First-principles data

With r2SCAN+rVV10, we obtain for the reaction HexSH → C6H13S* + H* (by S-H scission, on the surface's metal atoms; HexSH = hexanethiol) on TiN(100) (clean surface) (1.16 nm² of surface per supercell) (remark: this method missed its lab check on barriers; a structure isn't fully relaxed; crowded by its periodic images) an activation barrier (from the adsorbed state) of 0.57 eV and a transition-state energy (relative to the separated reactants) of -0.73 eV.